Simulation summary

compound; symmetry; case; method; result
CoCuNb; Imma; +1.2% [001] uniaxial strain; DFT (PBEsol); volume 13 Å³/atom
Ga₂GeTe₄; I4̄m2; at the lattice parameters of GeSc₂Te₄; DFT (PBEsol); electronic density of states near the Fermi level (within about 0.2 eV) 0.594 states/eV per atom